First-principles data

| compound | system | theory | remark | result |
|---|---|---|---|---|
| amorphous SiO2 bearing 4.1 OH groups per square nanometer | Si atom (in a molecule with no bond to the surface; bonded to N and 3 C; one of 2 alike) of intact adsorbed SiMe3(NHSiMe3), adsorbate coverage of 0.69 per nm² | r2SCAN on r2SCAN+rVV10 geometries | one small patch, and a learned potential made the glass; the surface is metastable, as it has a lower form | Bader effective charge of silicon in the ground state 2.87 e; Bader charge of Si with the core hole (hole charge included) 2.10 e; Bader electron gain ΔN of the adsorbate in response to core ionization (overestimates the transferred charge) 0.06; range of initial-state Si 2p3/2 core-level shifts among like atoms (max − min) 0.12 eV |
| clean C54-TiSi2(001) | surface Si atom (bonded to Si and Ti, and to 2 O of the adsorbate; 0.4 Å above the adsorbate-free surface's top heavy atom) beside reacted O2 (split into 2 × O (on Si and Ti)), adsorbate coverage of 0.64 per nm² | r2SCAN on r2SCAN+rVV10 geometries | the thin slab distorts; the surface is metastable, as it has a lower form; other products may be lower | Bader effective charge of silicon in the ground state 1.28 e; Bader charge of Si with the core hole (hole charge included) 0.96 e |